Computed values

1. hexagonal Ca-Y-Pd-Ga compound CaYPd4Ga2 (space group P-6m2): DFT-r2SCAN ε2 at 0.5 eV excluding the intraband (Drude) term 114, ε2 at 0.75 eV excluding the intraband (Drude) term 39, ε2 at 1 eV excluding the intraband (Drude) term 16, ε2 at 1.25 eV excluding the intraband (Drude) term 9.2, ε2 at 1.5 eV excluding the intraband (Drude) term 7.8, ε2 at 2 eV excluding the intraband (Drude) term 8.0
2. rhombohedral SrNi12B6 (strontium nickel boride) (space group R-3m): DFT-r2SCAN ε2 at 0.5 eV excluding the intraband (Drude) term 82, ε2 at 0.75 eV excluding the intraband (Drude) term 52, ε2 at 1 eV excluding the intraband (Drude) term 44, ε2 at 1.25 eV excluding the intraband (Drude) term 26, ε2 at 1.5 eV excluding the intraband (Drude) term 24, ε2 at 2 eV excluding the intraband (Drude) term 17